First-principles data

Sc4In3N7 (R3m), -4.5% uniaxial strain along [0001], other dimensions held; GGA-PBEsol (remark: doubtful: two programs disagree under PBEsol); energy relative to the unstrained cell: 29.25 meV/atom
Mo3CrZrTi (R3m); HSE; computed band gap: 0.00 eV
PdNi3 (I4/mmm), keeping the Pt3Pd lattice; HSE; computed band gap: 0.00 eV
ScK2SbTe3S (Pm), +2.4% [001] uniaxial strain; GGA-PBEsol; volume: 31.3 Å³/atom
V2HfSnS8 (P2/m); rVV10; density: 4.397 g/cm³; mean distance to the nearest neighbour: 2.446 Å; lattice constant a: 6.228 Å; lattice constant b: 3.508 Å; lattice constant c: 11.33 Å; β of the conventional cell: 90.33 °
SnCdRbKCl6 (R3); DFT-LDA; hole mass (harmonic mean over directions): 0.806 m_e; highest zone-centre vibration of the computed cell: 266.3 cm⁻¹
In4CuAu (P4/mmm), +1% equibiaxial strain in (110), other strain components zero; r²SCAN; computed band gap: 0.00 eV
SnCuAu2 (R3m); r²SCAN+D3(BJ)-ATM; volume: 18.7 Å³/atom
ZnMnSr2O2Te2 (Cm); GGA-PBEsol; bulk modulus: 51 GPa
Cu2Ge4Sb5As (Cm); r²SCAN; lattice constant a: 7.327 Å; lattice constant b: 12.64 Å; lattice constant c: 7.325 Å; density: 5.713 g/cm³; mean distance to the nearest neighbour: 2.492 Å; β of the conventional cell: 109.3 °
TiNbAl4 (Amm2); SevenNet-l3i5 (machine-learned potential) (remark: without LO-TO splitting); top optical phonon: 343 cm-1
Zn3SrBaO5 (Amm2); HSE; energy of formation: -1.78 eV/atom
Ca4CoCuAg2N2 (I4/mmm), on the lattice of Sr4CoCuAg2N2; GGA-PBEsol; net moment: 0.08 μB/atom
AlIn4PAs4 (R3m), -2% [11-20] uniaxial strain; GGA-PBEsol (remark: without LO-TO splitting); top optical phonon: 355 cm-1
RuWV4 (Cmmm), (001) in-plane biaxial strain of -3%; MS-PBEl; density of states within about 0.2 eV of the Fermi level: 0.495 states/eV per atom
Ga2Ag2Sr (I4/mmm); HSE; lowest optical phonon at the zone centre (negative if imaginary): 30.68 cm⁻¹